Computed values

Formula & Symmetry & System & Functional & Result \\
\hline
triclinic Ag3Zn4Al4 & P-1 & (100) face, t_film = 4.7 Å & DFT-r2SCAN & mean nearest-neighbour distance 2.547 angstrom; film thickness t from the outermost nuclear positions 3.732 angstrom; minimum nearest-neighbour distance 2.521 angstrom \\
ScAuAg & - & (110) film, about 7 Å thick, with Cd for the outermost Ag & DFT-PBEsol & mean nearest-neighbour distance 2.846 angstrom; out-of-plane distance between the outermost atoms 5.298 angstrom; nearest-neighbor distance between a substituted site and the rest of the film 2.863 angstrom \\
monoclinic IrPtGe2 & P21/m & (010) face, t_film = 3.7 Å & DFT-r2SCAN & mean nearest-neighbour distance 2.438 angstrom; film thickness t from the outermost nuclear positions 2.611 angstrom; minimum nearest-neighbour distance 2.425 angstrom \\
monoclinic Co3In2O8 & C2/m & (110) face, t_film = 14.8 Å & DFT-r2SCAN & mean nearest-neighbour distance 1.892 angstrom; film thickness t from the outermost nuclear positions 13.79 angstrom; minimum nearest-neighbour distance 1.724 angstrom \\